Simulation summary

At the PBEsol level, GeSc2SeTeS2 in Imm2 (remark: doubtful: the cell and its end members may not have kept one structure) shows an E_mix (ref. GeSc2SeTe3 and GeSc2SeS3, both Imm2) of 17.96 meV per atom.